Calculated properties

r²SCAN+U gives Mn3(PO4)2 [P21/c] a shear modulus of 36.4 GPa, a Young's modulus of 96.2 GPa, a Poisson ratio of 0.32, a density of 3.75 g/cm³, a hydrostatic bulk modulus of 88.8 GPa and a universal anisotropy index of 0.72. As measured, Mn3(PO4)2 (phase not stated) has a density of 3.798 g/cm³ (X-ray cell).
r²SCAN+rVV10 predicts that the 121Sb Mössbauer spectrum of Na2InSbCl6 [R3] has an isomer shift against InSb (Sb) of -10.08 mm/s, a quadrupole coupling (Sb) of 1.71 mm/s, a field gradient Vzz (Sb) of -3.89 ×10²¹ V/m² and a field gradient's asymmetry (Sb) of 0.00.
DFT (r2SCAN) predicts that BaMg2O3 [Immm] has a shear modulus of 68.2 GPa, a Young's modulus of 171 GPa, a Poisson ratio of 0.26, a density of 4.90 g/cm³, a hydrostatic bulk modulus of 116 GPa and a universal anisotropy index of 0.79.
DFT (r2SCAN) gives VWIr2 [Cmmm] an energy of formation of -0.42 eV per atom.
DFT (r2SCAN) predicts that SrCuZn [C2/m] has an elastic constant (C44) of 17.1 GPa, an elastic constant (C55) of 10.1 GPa, an elastic constant (C66) of 23.5 GPa, an elastic constant (C15) of -0.4 GPa, an elastic constant (C25) of 0.7 GPa and an elastic constant (C35) of -10.0 GPa.
hybrid DFT (HSE06) gives C18H12ClCu2N4O2 [Ama2] a calculated band gap of 2.73 eV.
DFT (r2SCAN) predicts that RuPt4 [R-3m] has an electrons per atom (filled shells, Ru 4d) of 7.1, a band centre from the Fermi level (filled shells, Ru 4d) of -3.08 eV, an electrons per atom (filled shells, Pt 5d) of 8.9 and a band centre from the Fermi level (filled shells, Pt 5d) of -3.64 eV.
r²SCAN+rVV10 predicts that AgCuGe2Te4 [Fmm2] has a mean Bader charge (Ag) of 0.15 e, a mean Bader charge (Cu) of 0.22 e, a mean Bader charge (Ge) of 0.38 e and a mean Bader charge (Te) of -0.28 e.